Pb2ScTaO6 [P4/mmm]
functional: PW91
remark: doubtful
hole mass (harmonic mean over directions): 0.507 m_e

layered LiCoO2 [R-3m], -1.5% biaxial strain in the (11-20) plane, other dimensions held
functional: GLLB-SC
remark: doubtful
hole mass (harmonic mean over directions): 4.015 m_e

defect chalcopyrite mercury gallium selenide
functional: r2SCAN
hole mass (harmonic mean over directions): 0.295 m_e

ScGaP2O8 [P-4, no. 81], -2% equibiaxial strain in (001)
functional: PBE
remark: doubtful
hole mass (harmonic mean over directions): 5.774 m_e